Simulation summary

formula	system	theory	remark	highest harmonic wavenumber of the defect's atoms, with the host held [cm-1]	Bader charge of that Cl [e]
Cl interstitial in amorphous In-Ga-Zn-O (In:Ga:Zn = 1:4:1)	charge -1, as a chloride ion, with Cl bonded to Zn at 2.33 Å, In at 2.71 Å	r2SCAN	a learned potential made the glass	267	-0.67